r²SCAN+rVV10 predicts that MgIrAs2Se6 (space group P21) has an average volume per atom of 21.5 Å³ per atom. r²SCAN+rVV10 gives Ni₂O₅W (space group P-1, #2) a net spin moment of 0.00 Bohr magnetons per atom.